Compound; Symmetry; Case; Functional; Remark; Result
diamond (C); -; Si_C–Be_C complex, charge -1, spin 1/2, about C3v symmetry, nucleus: C with 4 C at 1.54 to 1.56 Å, 4.23 Å from the atom with the most spin, mean of 3 alike; PBEsol on HSE06 geometries; -; "¹³C Fermi contact term a 8.11 MHz; dipolar ¹³C hyperfine coupling constant T (A∥ = a_iso + 2T) 0.59 MHz; net spin within the atom's Voronoi cell 0.005 electrons"
4H-SiC; P6₃mc; P_C–Mg_Si complex, 4H polytype, charge +2, spin 3/2, on the quasi-cubic site of C and the quasi-cubic site of Si, about C3v symmetry, nucleus: C with 4 Si at 1.93 to 1.97 Å and 1 Mg at 2.36 Å, 3.15 Å from the atom with the most spin; r²SCAN on HSE06 geometries; in a test radical the isotropic part was over 25% off the all-electron value; "¹³C Fermi contact term a 10.4 MHz; dipolar ¹³C hyperfine coupling constant T (A∥ = a_iso + 2T) -0.76 MHz"